{"formula": "alpha-quartz silicon dioxide", "case": "complex of a H interstitial and an Al atom occupying a Si lattice site, charge +1, spin 1/2, about C1 symmetry, nucleus: O with 1 Si at 1.67 Å and 1 Al at 1.76 Å, with the most spin", "xc": "r2SCAN on HSE06 geometries", "remark": "HSE06, which gave the structure, may spread the hole too far; in a test radical the isotropic part was over 25% off the all-electron value", "isotropic part of the ¹⁷O hyperfine tensor [MHz]": -50.3, "electron–nuclear dipolar coupling constant T for ¹⁷O (A∥ = A_iso + 2T) [MHz]": -68.4}
{"formula": "m-hafnia", "case": "complex of a N interstitial and a N interstitial, charge +1, spin 1/2, about C1 symmetry, nucleus: O with 1 N at 1.38 Å and 3 Hf at 2.12 to 2.52 Å, 1.38 Å from the atom with the most spin", "xc": "DFT-HSE06", "remark": "this charge is never the stable one", "isotropic part of the ¹⁷O hyperfine tensor [MHz]": -10.9, "electron–nuclear dipolar coupling constant T for ¹⁷O (A∥ = A_iso + 2T) [MHz]": -21.8, "¹⁷O quadrupolar coupling constant CQ [MHz]": -12.5, "electric field gradient asymmetry parameter": 0.14, "net unpaired spin inside the atomic Voronoi polyhedron [electrons]": 0.110, "s-projected spin magnetization within the atom's PAW sphere [electrons]": 0.002}
{"formula": "θ-aluminum oxide", "sg": "#12", "case": "N atom occupying an O lattice site, charge 0, spin 1/2, on the O site with 3 Al at a mean 1.79 Å, about Cs symmetry, nucleus: O with 3 Al at 1.75 to 1.87 Å, 2.85 Å from the atom with the most spin, mean of 2 alike", "xc": "r2SCAN on HSE06 geometries", "remark": "in a test radical the isotropic part was over 25% off the all-electron value", "isotropic part of the ¹⁷O hyperfine tensor [MHz]": -2.50, "electron–nuclear dipolar coupling constant T for ¹⁷O (A∥ = A_iso + 2T) [MHz]": -2.57}